First-principles data

Calculations on antipolar orthorhombic (Pbca) ZrO₂ doped with 6.25 cat.% Mg, charge-compensated by oxygen vacancies on 3.12% of the O sites (epitaxially strained to the (001) plane of the polar phase at -2% biaxial strain, in its own lowest-energy orientation, single Zr₃₀Mg₂O₆₂ SQS) with DFT (r2SCAN) (remark: not checked against measurements) yield an excess energy over the monoclinic thin film of 6.3 meV per formula unit.